First-principles data

At the r2SCAN+D3(BJ) level, Pt5SSe4Te5 (P3m1) shows a volume of 22 Å³/atom.

At the DFT (r2SCAN) level, titania-B (under uniaxial strain of +1% in the [100] direction, other dimensions fixed) shows a mean distance to the nearest neighbour of 1.860 Å, a shortest distance from O to its first shell of neighbours of 1.772 Å and a longest distance from O to its first shell of neighbours of 2.130 Å.